DFT (PBEsol) run on TiSi (010) (No. 65), 6.3 Å slab (remark: doubtful: it includes the strain energy of another functional's geometry) finished: surface formation energy = 1.35 J m⁻²